DFT results

| formula | symmetry | system | theory | remark | result |
|---|---|---|---|---|---|
| SnCs₂Te₄ | Pnma | - | r²SCAN+rVV10 | - | cell volume per atom 41.5 Å^3/atom |
| Mg3Nb2O8 | Cmce | - | HSE | - | theoretical minimum direct energy gap 6.19 eV |
| MnFeB2 | Amm2 | - | r²SCAN, harmonic | - | r2SCAN frequency of the lowest optical mode at Γ (negative values denote imaginary frequencies) 234 1/cm; max. phonon frequency at q = 0 (r2SCAN, without NAC) 792 1/cm; ω_min at cell-doubling q-points (r2SCAN, negative if imaginary) 191 1/cm; largest imaginary phonon frequency (r2SCAN, given as negative, 0 if none) 0 1/cm; maximum phonon frequency (r2SCAN) 803 1/cm; phonon DOS centroid (r2SCAN) 424 1/cm |
| cubic Mn₇PbO₁₂ | - | - | r²SCAN | - | D_calc 6.38 g/cm³; energy above the lowest-energy combination of other phases 12 meV/atom; cohesive energy (E_coh) 4.96 eV/atom; electronic DOS g(EF) 0.13 per eV per atom |
| SrGa2Sb2 | P2/m | (210) surface | r²SCAN | - | valence band maximum below the vacuum level 3.94 eV |
| WY₃O₇ | C222₁ | - | r²SCAN | - | B0 156 GPa |
| Gd₄Te₇ | P4̄m2 | - | r²SCAN+rVV10 | - | B0 60 GPa |
| Cu6CrO8Br | Fm-3m | - | r²SCAN+U | - | B0 168 GPa |
| Tb2HgO4 | C2/m | - | r²SCANh | - | cell volume per atom 14.9 Å^3/atom |
| InMg₂CuS₄ | I4̄2m | - | HSEsol, of the electrons alone, at long wavelengths | - | double refraction 0.062; optical refractive index 2.237 |
| AlGeSe₃ | R3̄ | - | HSE | - | theoretical minimum direct energy gap 2.59 eV |
| Ca₅BaO₆ | C2/m | - | r²SCAN | - | κ_lat along the a axis at room temperature from the phonon Boltzmann equation in r2SCAN 3.07 W m-1 K-1; b-axis κl at room temperature obtained by solving the BTE with the r²SCAN functional 2.35 W m-1 K-1; κL,c(300 K) from DFT (r2SCAN) + phonon BTE 3.33 W m-1 K-1; phonon mean free path at which the normalized cumulative κL reaches 0.5 (BTE with r2SCAN, T = 300 K) 20.5 nm; direction-averaged phonon thermal conductivity of the isotopically pure crystal at room temperature from the Boltzmann transport equation with r2SCAN 2.91 W m-1 K-1; four-phonon scattering fraction for heat-carrying modes at room temperature from the Boltzmann transport equation with r2SCAN 9.4 % |
| Sb₂Te₂S | R3̄m | temperature: 300 | Boltzmann equation in the hybrid HSE06+D3 | - | direction-averaged lattice thermal conductivity κ_lat at room temperature from the HSE06 phonon BTE 2.06 W m-1 K-1; min. principal κL (300 K, BTE, HSE06) 1.11 W m-1 K-1; HSE06 Boltzmann-transport lattice thermal conductivity anisotropy (highest/lowest direction) at room temperature 2.28; phonon ⟨Γ/ω⟩ at room temperature (HSE06, BTE) 3.30 %; relative coherence contribution to the lattice thermal conductivity at room temperature (BTE, HSE06) 10.00 % |
| AlCdAgTe₃ | Cm | wavelength: 540, thickness: 2000, diameter: 50, bias: 3, gap: HSE06, bands: semilocal | HSE06, with r²SCAN's spin-orbit correction | - | theoretical absorber energy bandgap (Eg) in the photodiode 1.21 eV |
| RuBiTe | P2₁/c | temperature: 600, bands: hse06, carriers: electrons, doping: 19 | AMSET without the carriers' screening of phonons (r²SCAN's bands fitted to HSE06's, without spin-orbit coupling) | - | AMSET thermopower at n = 10¹⁹ cm⁻³ and T = 600 K -453 uV/K; maximum n-type power factor at 600 K (AMSET) 64.0 μW/(cm K²); AMSET power factor at 600 K and optimal electron doping along the most favourable axis 80.4 μW/(cm K²); n-type power factor anisotropy at 600 K (AMSET, best-axis peak over worst-axis value at the same doping) 1.3; maximum figure of merit zT under electron doping at 600 K using an assumed lattice thermal conductivity 1.65 |
| Au₁₇Ba₂ | R3̄m | - | r²SCAN | - | shear modulus G 21 GPa; elastic modulus (E) 58 GPa |
| InZnAsTe | R3m | - | r²SCAN's bands fitted to HSE06's (with spin-orbit coupling) | - | electronic band gap used (HSE06 hybrid functional, spin-orbit effects included) 0.94 eV |
| Y₅Se₅S₂ | C2/m | - | r²SCAN+rVV10, from the optical spectrum | - | conduction-electron plasma energy 2.06 eV |
| Ca2AuTaO6 | P21/m | (001) surface | r²SCAN | may be polar | γ_surf 1.07 J/m2 |
| W₇Ta | P4/mmm | - | r²SCAN, from the optical spectrum | - | conduction-electron plasma energy 6.35 eV |
| Ag2ZnSiTe3S | Cm | - | HSE | - | theoretical minimum direct energy gap 1.08 eV; D_calc 5.43 g/cm³; energy above the lowest-energy combination of other phases 77 meV/atom |
| GaHf₄Si | P4/mcc | - | Eliashberg theory (on r²SCAN's linear response, with PBEsol's spin-orbit correction) | - | Sommerfeld constant from r2SCAN with any spin-orbit coupling correction included 10.78 mJ/(mol K²); Tc (anisotropic Eliashberg, r2SCAN, any SOC correction included) 0.0 K; λep (r2SCAN, with any SOC correction) 0.31; Tc from the isotropic Eliashberg equations using r2SCAN with any SOC correction applied 0.0 K; λ⟨ω²⟩ 101 meV²; logarithmic average phonon frequency ω_log in r2SCAN, including any spin-orbit correction 15.0 meV |
| sodium cyanate (NaOCN) | R3m | - | HSE06+D3 | - | static dielectric constant ε0 4.1 |
| CuYSi₂ | Cmcm | - | r²SCAN | - | net magnetic moment μ 0.00 Bohr magnetons per atom |